Calculated properties

compound	symmetry	case	functional	remark	result
(TaxSb1−x)2O5 (x = 0.25)	C2/c, No. 15	random mixed crystal	DFT-HSE06	-	calculated Eg (with SOC) 3.03 eV; calculated Eg (direct) 3.08 eV; calculated bowing parameter b of the energy gap -0.02 eV; bowing parameter with spin-orbit coupling -0.07 eV
Ge(Se1−xOx)2 (x = 0.0625)	I-42d, No. 122	random mixed crystal	DFT-HSE06	The cell didn't keep the structure that is given, since its atoms moved up to 0.9 Å from their sites, so its values are those of a distorted form	calculated Eg (with SOC) 2.38 eV; calculated Eg (direct) 2.64 eV